Calculated properties

Crystal; Case; Method; Remark; Energy of mixing from SnGeO4 and SnGeSe4 as such sheets [meV/atom]
Sn2Ge2Se5O3; freestanding sheet; r²SCAN; doubtful: it includes the strain energy of another functional's geometry; 209.6
Sn2Ge2Se7O; freestanding sheet; PBEsol; doubtful: the cell and its end members may not have kept one structure; 79.21